Relaxed structures from a DFT study of Cl on Te's site at the Zn core of the 30° Shockley partial in ZnTe (F-43m)

They can include metastable forms and reference structures, such as a clean host or a free molecule. Learned potentials proposed many of the starting structures, and made any amorphous part.

The defect in the perfect supercell (ClTe287Zn288, charge +1), relaxed in r2SCAN:
576
Lattice="22.469 -21.184 0 22.469 21.184 0 0 0 17.2967" pbc="T T T"
Te 22.466 -18.537 0
Zn 24.966 -17.654 0
Te 17.478 -14.999 0
Te 24.965 -15.006 0
Zn 19.976 -14.118 0
Zn 27.461 -14.126 0
Te 12.483 -11.471 0
Te 19.975 -11.472 -0.001
Te 27.462 -11.475 0
Zn 14.981 -10.588 0
Zn 22.471 -10.59 0
Zn 29.956 -10.598 0.004
Te 14.981 -7.942 0
Te 22.472 -7.942 -0.001
Te 29.959 -7.944 0
Zn 9.986 -7.061 0
Zn 17.477 -7.06 0
Zn 24.966 -7.059 0
Zn 32.446 -7.067 0.034
Te 9.984 -4.414 0
Te 17.478 -4.413 0
Te 24.971 -4.412 0
Zn 4.99 -3.532 -0.001
Zn 12.482 -3.533 0
Zn 19.975 -3.531 0
Zn 27.463 -3.526 0.003
Zn 34.942 -3.472 0.022
Te 4.99 -0.884 -0.001
Te 12.482 -0.885 0
Te 19.973 -0.882 0
Te 27.462 -0.88 0
Te 42.433 -0.882 0
Zn 0 0.001 -0.001
Zn 7.489 -0.004 0
Zn 14.979 -0.005 0
Zn 22.468 0 0
Zn 29.951 0.01 0.003
Zn 37.46 0.031 0.018
Te 7.488 2.645 0
Te 14.979 2.645 0
Te 22.469 2.648 0
Te 29.958 2.653 0
Te 37.45 2.665 0.002
Zn 9.985 3.523 0
Zn 17.475 3.525 0
Zn 24.964 3.532 0.001
Zn 32.45 3.54 0.004
Zn 39.952 3.542 0.002
Te 9.984 6.174 0
Te 17.476 6.176 0
Te 24.965 6.179 0
Te 32.455 6.183 0.001
Zn 12.481 7.047 0
Zn 19.974 7.054 0.001
Zn 27.461 7.063 0.001
Zn 34.952 7.068 0.001
Te 12.481 9.704 0.001
Te 19.974 9.706 0.002
Te 27.462 9.71 0
Zn 14.982 10.559 0.008
Zn 22.473 10.589 0
Zn 29.959 10.593 0
Te 14.998 13.236 0.036
Te 22.47 13.239 0.002
Te 29.958 13.24 0
Zn 24.969 14.122 0
Te 24.958 16.77 -0.001
Te 36.211 -4.416 2.124
Zn 21.225 -17.648 2.163
Te 21.222 -15.002 2.162
Te 28.708 -15.009 2.162
Zn 16.23 -14.117 2.163
Zn 23.719 -14.121 2.162
Te 16.229 -11.472 2.162
Te 23.719 -11.473 2.162
Te 31.203 -11.481 2.163
Zn 11.235 -10.589 2.162
Zn 18.726 -10.589 2.162
Zn 26.214 -10.592 2.163
Te 33.696 -7.957 2.174
Te 11.234 -7.943 2.162
Te 18.727 -7.942 2.162
Te 26.217 -7.942 2.161
Zn 13.732 -7.061 2.162
Zn 21.222 -7.06 2.162
Zn 28.708 -7.059 2.165
Zn 36.172 -7.065 2.186
Te 6.237 -4.414 2.162
Te 13.731 -4.413 2.162
Te 21.226 -4.412 2.162
Te 28.734 -4.412 2.153
Zn 8.736 -3.533 2.162
Zn 16.229 -3.532 2.163
Zn 23.72 -3.529 2.163
Zn 31.23 -3.526 2.153
Zn 38.703 -3.512 2.175
Te 1.243 -0.883 2.161
Te 8.736 -0.885 2.162
Te 16.228 -0.884 2.162
Te 23.719 -0.882 2.162
Te 31.212 -0.883 2.156
Te 38.7 -0.873 2.167
Zn 3.744 -0.002 2.161
Zn 11.233 -0.005 2.162
Zn 18.724 -0.002 2.163
Zn 26.212 0.003 2.164
Zn 33.702 0.001 2.166
Zn 41.201 0.012 2.166
Te 3.742 2.646 2.161
Te 11.233 2.645 2.162
Te 18.724 2.647 2.162
Te 26.214 2.649 2.163
Te 33.707 2.645 2.158
Te 41.195 2.654 2.163
Zn 6.24 3.526 2.162
Zn 13.729 3.523 2.162
Zn 21.22 3.529 2.163
Zn 28.708 3.534 2.164
Zn 36.199 3.542 2.167
Te 13.729 6.175 2.162
Te 21.221 6.178 2.163
Te 28.71 6.18 2.163
Te 36.201 6.185 2.163
Zn 16.226 7.05 2.163
Zn 8.735 7.051 2.163
Zn 23.718 7.06 2.163
Zn 31.206 7.064 2.164
Te 16.229 9.704 2.168
Te 23.717 9.709 2.163
Te 31.207 9.71 2.163
Zn 11.228 10.571 2.167
Zn 18.727 10.588 2.161
Zn 26.215 10.592 2.163
Te 18.721 13.242 2.162
Te 26.212 13.24 2.163
Zn 21.224 14.126 2.161
Zn 28.711 14.122 2.162
Te 21.197 16.773 2.15
Zn 23.705 17.654 2.156
Te 22.469 -18.534 4.324
Zn 24.968 -17.653 4.324
Te 17.478 -15 4.324
Te 24.965 -15.005 4.324
Zn 19.975 -14.118 4.324
Zn 27.461 -14.125 4.324
Te 12.483 -11.472 4.324
Te 19.975 -11.472 4.324
Te 27.461 -11.476 4.324
Zn 14.981 -10.589 4.324
Zn 22.471 -10.59 4.324
Zn 29.954 -10.597 4.326
Te 14.981 -7.942 4.324
Te 22.472 -7.942 4.323
Te 29.956 -7.947 4.325
Zn 9.986 -7.061 4.324
Zn 17.478 -7.06 4.324
Zn 24.966 -7.059 4.324
Zn 32.444 -7.064 4.335
Te 9.983 -4.414 4.324
Te 17.48 -4.413 4.324
Te 24.979 -4.412 4.321
Te 32.462 -4.416 4.32
Te 39.941 -4.41 4.326
Zn 4.987 -3.532 4.322
Zn 12.481 -3.533 4.324
Zn 19.976 -3.531 4.325
Zn 27.475 -3.529 4.319
Zn 34.949 -3.525 4.312
Te 4.989 -0.884 4.323
Te 12.481 -0.885 4.324
Te 19.974 -0.883 4.324
Te 27.467 -0.883 4.322
Te 34.957 -0.883 4.321
Te 42.442 -0.879 4.325
Zn 0.004 0.004 4.325
Zn 7.488 -0.004 4.324
Zn 14.978 -0.004 4.324
Zn 22.469 0 4.325
Zn 29.959 0.001 4.324
Zn 37.45 0.013 4.33
Te 7.487 2.645 4.324
Te 14.978 2.646 4.324
Te 22.469 2.648 4.325
Te 29.961 2.646 4.323
Te 37.45 2.655 4.325
Zn 9.984 3.524 4.324
Zn 17.475 3.526 4.324
Zn 24.965 3.531 4.325
Zn 32.456 3.53 4.324
Zn 39.948 3.539 4.325
Te 9.984 6.174 4.324
Te 17.475 6.178 4.325
Te 24.965 6.179 4.325
Te 32.457 6.176 4.323
Zn 12.48 7.05 4.325
Zn 19.972 7.06 4.324
Zn 27.462 7.062 4.325
Zn 34.951 7.067 4.325
Te 12.481 9.703 4.326
Te 19.97 9.711 4.324
Te 27.461 9.71 4.325
Zn 14.973 10.587 4.326
Zn 22.469 10.593 4.324
Zn 29.959 10.592 4.325
Te 14.977 13.242 4.325
Te 22.464 13.243 4.323
Te 29.957 13.24 4.325
Zn 17.475 14.126 4.325
Zn 24.965 14.124 4.323
Te 24.953 16.772 4.319
Zn 19.974 17.66 4.324
Zn 21.224 -17.648 6.486
Te 21.222 -15.002 6.486
Te 28.709 -15.008 6.486
Zn 16.229 -14.117 6.486
Zn 23.719 -14.121 6.486
Te 16.23 -11.471 6.486
Te 23.718 -11.474 6.486
Te 31.205 -11.479 6.486
Zn 11.234 -10.59 6.486
Zn 18.726 -10.589 6.486
Zn 26.212 -10.593 6.486
Te 11.234 -7.943 6.486
Te 18.728 -7.942 6.486
Te 26.214 -7.944 6.486
Te 33.703 -7.949 6.486
Zn 13.732 -7.061 6.486
Zn 21.224 -7.059 6.486
Zn 28.705 -7.062 6.486
Zn 36.193 -7.058 6.486
Te 6.232 -4.413 6.486
Te 13.731 -4.414 6.486
Te 21.23 -4.412 6.486
Te 28.719 -4.414 6.486
Te 36.197 -4.409 6.486
Zn 8.733 -3.533 6.486
Zn 16.228 -3.532 6.486
Zn 23.728 -3.53 6.486
Zn 31.209 -3.527 6.486
Zn 38.692 -3.521 6.486
Te 1.247 -0.882 6.486
Te 8.735 -0.885 6.486
Te 16.228 -0.884 6.486
Te 23.722 -0.883 6.486
Te 31.211 -0.883 6.486
Te 38.699 -0.877 6.486
Zn 3.746 0 6.486
Zn 11.232 -0.005 6.486
Zn 18.724 -0.002 6.486
Zn 26.216 0 6.486
Zn 33.703 0.002 6.486
Zn 41.197 0.009 6.486
Te 3.744 2.647 6.486
Te 11.233 2.645 6.486
Te 18.724 2.648 6.486
Te 26.216 2.647 6.486
Te 33.707 2.646 6.486
Te 41.195 2.653 6.486
Zn 6.241 3.527 6.486
Zn 13.729 3.523 6.486
Zn 21.219 3.53 6.486
Zn 28.711 3.53 6.486
Zn 36.2 3.539 6.486
Te 13.73 6.174 6.486
Te 21.219 6.18 6.486
Te 28.712 6.177 6.486
Te 36.201 6.183 6.486
Zn 8.735 7.054 6.486
Zn 16.225 7.057 6.486
Zn 23.716 7.062 6.486
Zn 31.208 7.06 6.486
Te 16.225 9.71 6.486
Te 23.715 9.712 6.486
Te 31.208 9.707 6.486
Zn 11.228 10.584 6.486
Zn 18.723 10.591 6.486
Zn 26.213 10.594 6.486
Te 18.72 13.242 6.486
Te 26.209 13.242 6.486
Zn 21.22 14.125 6.486
Zn 28.709 14.123 6.486
Te 21.215 16.773 6.486
Zn 23.716 17.655 6.486
Te 22.469 -18.534 8.648
Zn 24.968 -17.653 8.648
Te 17.478 -15 8.648
Te 24.965 -15.005 8.648
Zn 19.975 -14.118 8.648
Zn 27.461 -14.125 8.648
Te 12.483 -11.472 8.648
Te 19.975 -11.472 8.648
Te 27.461 -11.476 8.648
Zn 14.981 -10.589 8.648
Zn 22.471 -10.59 8.648
Zn 29.954 -10.597 8.646
Te 14.981 -7.942 8.648
Te 22.472 -7.942 8.649
Te 29.956 -7.947 8.647
Zn 9.986 -7.061 8.648
Zn 17.478 -7.06 8.648
Zn 24.966 -7.059 8.648
Zn 32.444 -7.064 8.637
Te 9.983 -4.414 8.647
Te 17.48 -4.413 8.647
Te 39.941 -4.41 8.646
Zn 12.481 -3.533 8.648
Zn 19.976 -3.531 8.647
Te 4.989 -0.884 8.649
Te 12.481 -0.885 8.648
Te 19.974 -0.883 8.648
Te 27.467 -0.883 8.65
Te 42.442 -0.879 8.647
Zn 0.004 0.004 8.647
Zn 7.488 -0.004 8.648
Zn 14.978 -0.004 8.648
Zn 22.469 0 8.647
Zn 29.959 0.001 8.648
Zn 37.45 0.013 8.642
Te 7.487 2.645 8.648
Te 14.978 2.646 8.648
Te 22.469 2.648 8.647
Te 29.961 2.646 8.649
Te 37.45 2.655 8.647
Zn 9.984 3.524 8.648
Zn 17.475 3.526 8.648
Zn 24.965 3.531 8.646
Zn 32.456 3.53 8.648
Zn 39.948 3.539 8.647
Te 9.984 6.174 8.648
Te 17.475 6.178 8.647
Te 24.965 6.179 8.647
Te 32.457 6.176 8.649
Zn 12.48 7.05 8.647
Zn 19.972 7.06 8.648
Zn 27.462 7.062 8.647
Zn 34.951 7.067 8.647
Te 12.481 9.703 8.646
Te 19.97 9.711 8.648
Te 27.461 9.71 8.647
Zn 14.973 10.587 8.646
Zn 22.469 10.593 8.648
Zn 29.959 10.592 8.647
Te 14.977 13.242 8.647
Te 22.464 13.243 8.649
Te 29.957 13.24 8.647
Zn 17.475 14.126 8.647
Zn 24.965 14.124 8.649
Zn 19.974 17.66 8.648
Te 24.979 -4.412 8.651
Te 32.462 -4.416 8.652
Zn 4.987 -3.532 8.65
Zn 27.475 -3.529 8.653
Zn 34.949 -3.525 8.66
Te 34.957 -0.882 8.651
Te 24.953 16.772 8.653
Zn 21.225 -17.648 10.809
Te 21.222 -15.002 10.81
Te 28.708 -15.009 10.81
Zn 16.23 -14.117 10.809
Zn 23.719 -14.121 10.81
Te 16.229 -11.472 10.81
Te 23.719 -11.473 10.81
Te 31.203 -11.481 10.809
Zn 11.235 -10.589 10.809
Zn 18.726 -10.589 10.81
Zn 26.214 -10.592 10.809
Te 33.696 -7.957 10.798
Te 11.234 -7.943 10.81
Te 18.727 -7.942 10.81
Te 26.217 -7.942 10.811
Zn 13.732 -7.061 10.81
Zn 21.222 -7.06 10.81
Zn 28.708 -7.059 10.807
Zn 36.172 -7.065 10.786
Te 6.237 -4.414 10.81
Te 13.731 -4.413 10.81
Te 21.226 -4.412 10.81
Te 28.734 -4.412 10.819
Te 36.211 -4.416 10.848
Zn 8.736 -3.533 10.81
Zn 16.229 -3.532 10.809
Zn 23.72 -3.529 10.809
Zn 31.23 -3.526 10.819
Zn 38.703 -3.512 10.797
Te 1.243 -0.883 10.811
Te 8.736 -0.885 10.81
Te 16.228 -0.884 10.81
Te 23.719 -0.882 10.809
Te 31.212 -0.883 10.816
Te 38.7 -0.873 10.805
Zn 3.744 -0.002 10.811
Zn 11.233 -0.005 10.81
Zn 18.724 -0.002 10.809
Zn 26.212 0.003 10.808
Zn 33.702 0.001 10.806
Zn 41.201 0.012 10.806
Te 3.742 2.646 10.81
Te 11.233 2.645 10.81
Te 18.724 2.647 10.809
Te 26.214 2.649 10.809
Te 33.707 2.645 10.814
Te 41.195 2.654 10.809
Zn 6.24 3.526 10.81
Zn 13.729 3.523 10.81
Zn 21.22 3.528 10.809
Zn 28.708 3.534 10.808
Zn 36.199 3.542 10.805
Te 13.729 6.175 10.81
Te 21.221 6.178 10.809
Te 28.71 6.18 10.809
Te 36.201 6.185 10.809
Zn 16.226 7.05 10.809
Zn 8.735 7.051 10.809
Zn 23.718 7.06 10.809
Zn 31.206 7.064 10.808
Te 16.229 9.704 10.804
Te 23.717 9.709 10.809
Te 31.207 9.71 10.809
Zn 11.228 10.571 10.805
Zn 18.727 10.588 10.811
Zn 26.215 10.592 10.809
Te 18.721 13.242 10.81
Te 26.212 13.24 10.809
Zn 21.224 14.126 10.811
Zn 28.711 14.122 10.809
Te 21.197 16.773 10.822
Zn 23.705 17.654 10.816
Zn 32.446 -7.067 12.938
Zn 34.942 -3.472 12.95
Te 14.998 13.236 12.936
Te 22.466 -18.537 12.972
Zn 24.966 -17.654 12.972
Te 17.478 -14.999 12.972
Te 24.965 -15.006 12.972
Zn 19.976 -14.118 12.972
Zn 27.461 -14.126 12.972
Te 12.483 -11.471 12.972
Te 19.975 -11.472 12.972
Te 27.462 -11.475 12.972
Zn 14.981 -10.588 12.972
Zn 22.471 -10.59 12.972
Zn 29.956 -10.598 12.968
Te 14.981 -7.942 12.972
Te 22.472 -7.942 12.973
Te 29.959 -7.944 12.972
Zn 9.986 -7.061 12.972
Zn 17.477 -7.06 12.972
Zn 24.966 -7.059 12.972
Te 9.984 -4.414 12.972
Te 17.478 -4.413 12.972
Te 24.971 -4.412 12.972
Te 32.492 -4.418 13.006
Te 39.894 -4.416 12.986
Zn 4.99 -3.532 12.972
Zn 12.482 -3.533 12.972
Zn 19.975 -3.531 12.972
Zn 27.463 -3.526 12.969
Te 4.99 -0.884 12.972
Te 12.482 -0.885 12.972
Te 19.973 -0.882 12.972
Te 27.462 -0.88 12.972
Te 34.965 -0.861 12.992
Te 42.433 -0.882 12.972
Zn 0 0.001 12.973
Zn 7.489 -0.004 12.972
Zn 14.979 -0.005 12.972
Zn 22.468 0 12.972
Zn 29.95 0.01 12.969
Zn 37.46 0.031 12.954
Te 7.487 2.645 12.972
Te 14.979 2.645 12.972
Te 22.469 2.648 12.972
Te 29.958 2.653 12.972
Te 37.45 2.665 12.97
Zn 9.985 3.523 12.972
Zn 17.475 3.525 12.972
Zn 24.964 3.532 12.971
Zn 32.45 3.54 12.968
Zn 39.952 3.542 12.97
Te 9.984 6.174 12.972
Te 17.476 6.176 12.972
Te 24.965 6.179 12.972
Te 32.455 6.183 12.971
Zn 12.481 7.047 12.972
Zn 19.974 7.054 12.971
Zn 27.461 7.063 12.971
Zn 34.952 7.068 12.971
Te 12.481 9.704 12.971
Te 19.974 9.706 12.97
Te 27.462 9.71 12.972
Zn 14.982 10.559 12.964
Zn 22.473 10.589 12.972
Zn 29.959 10.593 12.972
Te 22.47 13.239 12.97
Te 29.958 13.24 12.972
Zn 17.509 14.119 12.983
Zn 24.969 14.122 12.972
Te 24.958 16.77 12.973
Zn 19.95 17.659 12.986
Zn 21.221 -17.653 15.134
Te 21.22 -15.006 15.134
Te 28.708 -15.008 15.134
Zn 16.23 -14.116 15.134
Zn 23.718 -14.123 15.134
Te 16.229 -11.47 15.134
Te 23.719 -11.475 15.134
Te 31.199 -11.482 15.134
Zn 11.235 -10.589 15.134
Zn 18.727 -10.589 15.134
Zn 26.213 -10.593 15.134
Te 11.235 -7.943 15.134
Te 18.727 -7.942 15.134
Te 26.217 -7.943 15.134
Te 33.661 -7.95 15.134
Zn 36.198 -7.501 15.134
Zn 13.732 -7.061 15.134
Zn 21.222 -7.059 15.134
Zn 28.708 -7.059 15.134
Te 6.237 -4.414 15.134
Te 13.731 -4.413 15.134
Te 21.225 -4.412 15.134
Te 28.714 -4.411 15.134
Cl 36.2 -4.181 15.134
Zn 8.736 -3.533 15.134
Zn 16.229 -3.532 15.134
Zn 23.72 -3.529 15.134
Zn 31.192 -3.514 15.134
Zn 38.706 -3.474 15.134
Te 1.244 -0.883 15.134
Te 8.736 -0.885 15.134
Te 16.228 -0.884 15.134
Te 23.718 -0.881 15.134
Te 31.202 -0.874 15.134
Te 38.672 -0.861 15.134
Zn 3.745 -0.001 15.134
Zn 11.234 -0.005 15.134
Zn 18.724 -0.002 15.134
Zn 26.21 0.004 15.134
Zn 33.681 0.029 15.134
Zn 41.197 0.002 15.134
Te 3.742 2.646 15.134
Te 11.233 2.644 15.134
Te 18.724 2.647 15.134
Te 41.189 2.647 15.134
Te 26.213 2.65 15.134
Te 33.702 2.664 15.134
Zn 6.24 3.526 15.134
Zn 13.73 3.521 15.134
Zn 21.22 3.528 15.134
Zn 28.707 3.536 15.134
Zn 36.2 3.544 15.134
Te 13.73 6.173 15.134
Te 21.221 6.178 15.134
Te 28.71 6.181 15.134
Te 36.201 6.186 15.134
Zn 8.735 7.048 15.134
Zn 16.227 7.048 15.134
Zn 23.718 7.06 15.134
Zn 31.206 7.064 15.134
Te 16.228 9.706 15.134
Te 23.718 9.709 15.134
Te 31.207 9.71 15.134
Zn 11.223 10.557 15.134
Zn 18.731 10.573 15.134
Zn 26.216 10.592 15.134
Te 18.736 13.229 15.134
Te 26.213 13.239 15.134
Zn 21.237 14.121 15.134
Zn 28.712 14.122 15.134
Te 21.208 16.769 15.134
Zn 23.714 17.655 15.134
Te 32.492 -4.418 17.263
Te 39.894 -4.416 17.283
Te 34.965 -0.861 17.276
Zn 17.509 14.119 17.286
Zn 19.95 17.659 17.282
